First-principles data

monoclinic CsCdInBr2Cl4 in C2 | DD-r²SCANH | calculated minimum vertical band gap 6.437 eV